First-principles data

amorphous SiO2 of low density, one NH3 molecule, at one cell's bottleneck, in a ring of 9 Si and 9 O atoms, centred 2.26 Å from the nearest atom of the undisturbed glass, closest contact H to O 2.16 Å | r²SCAN+rVV10 (remark: the glass is a bond-switching model; a lower path may be missing) | length of the hop over the barrier 3.6 Å | largest net move of an atom of the glass in the hop over the barrier 0.5 Å | barrier of that single hop from its shallower side (at coarser settings) 0.57 eV | barrier of that single hop from its deeper side (at coarser settings) 0.70 eV